Simulation summary

When the Sc_Si defect in 4H-silicon carbide [P6_3mc, no. 186] (4H structure, k site of the Si sublattice, defect charge -1, phonon-carrier scattering excluded, isotropic average) is calculated with PBEsol (partly with r2SCAN force constants) + T-matrix and Boltzmann transport (remark: the same calculation in r2SCAN missed its lab check on dopants that give free carriers; the defect's scattering is probably a little low; from a small supercell, whose images affect the defect strongly), the lattice thermal conductivity at 300 K for a defect concentration of 1 × 10¹⁷ cm⁻³ is 424 W/mK, the lattice component of the thermal conductivity at 300 K with 1 × 10¹⁸ defects per cm³ is 410 W/mK, the phononic thermal conductivity at 300 K with 1 × 10¹⁹ defects per cubic centimetre is 339 W/mK, the lattice contribution to the thermal conductivity at 300 K with 1 × 10²⁰ defects per cm³ is 201 W/mK and the 300 K lattice thermal conductivity at a defect density of 1E21 cm-3 is 87.3 W/mK.